Calculated properties

Within rev-vdW-DF2, the band of the O-H stretch of hydrogen-bonded OH bonded to Si (one mode per cell) at the reacting site after the step B-O-H* + Hf(NMe2)4 → B-O-Hf(NMe2)3* + HNMe2 (earlier: BCl3 binds at O-H and loses Cl as HCl, then H2O replaces the grafted group's Cl with OH, releasing HCl (twice)) on α-cristobalite SiO2(101) with a single-silanol density of 4.9 nm⁻² (1.6 nm² cell) (remark: not checked against measurements; the product may have lower forms) is found to have an infrared intensity (per cell, field normal to the surface) of 150 km/mol. Within r2SCAN+rVV10, the band of the wag of NH2 bonded to Hf and Si (mixed with the twist of NH2 bonded to Hf and Si; the higher in wavenumber of 2 such; one mode per cell) at the reacting site after the step N-HfCl2(NH2)* + NH3 → N-HfCl(NH2)2* + HCl (earlier: HfCl4 binds at N-H and loses Cl as HCl, then NH3 replaces the grafted group's Cl with NH2, releasing HCl) on NH2/NH-terminated β-Si3N4(0001) (6.0 NH2 nm⁻², 6.0 NH nm⁻²) (1.5 nm² cell) (remark: not checked against measurements; the product may have lower forms) is found to have an infrared intensity (per cell, field normal to the surface) of 20 km/mol. Within DFT (PBEsol), the band of the antisymmetric Ge-H stretch of GeH3 bonded to Sn (2 modes per cell) at the reacting site after the step Ge2H6(g) → GeH3* + GeH3* (at the two atoms of one dimer (bare Si and bare Sn)) on otherwise H-passivated Si(001)-(2×1) surface (2.4 nm² cell) (remark: not checked against measurements; the product may have lower forms) is found to have an infrared intensity (per cell, field normal to the surface) of 12 km/mol. The band of the Hf-O stretch of OH bonded to Hf (one mode per cell) at the reacting site before the step O-H* + Si2Cl6 → O-Si(SiCl3)Cl2* + HCl (SiCl3 = trichlorosilyl) on hydroxylated (-111) face of monoclinic-phase HfO2 with singly coordinated OH at 2.3 nm⁻² and bridging OH at 2.3 nm⁻² (1.3 nm² cell) was studied in rev-vdW-DF2 (remark: not checked against measurements; less sure, as it couples to atoms that were held), where its infrared intensity (per cell, field normal to the surface) equals 25 km/mol. The band of the antisymmetric deformation of SiH3 bonded to Ge (2 modes per cell) at the reacting site after the step SiH4(g) → SiH3* + H* (at the two atoms of one dimer (bare Ge and bare Ge)) on otherwise Cl-passivated Ge(001)-(2×1) surface (2.6 nm² cell) was studied in DFT (PBEsol) (remark: not checked against measurements; the product may have lower forms), where its infrared intensity (per cell, field normal to the surface) equals 1.8 km/mol. The band of the antisymmetric C-H stretch of CH2 bonded to O and Ru (one mode per cell) at the reacting site after the step OMe* → H2C=O* + H* (earlier: OMe is adsorbed alone) on uncovered (0001) face of ruthenium (1.0 nm² cell) was studied in rev-vdW-DF2 (remark: not checked against measurements; the product may have lower forms), where its infrared intensity (per cell, field normal to the surface) equals 0.0 km/mol.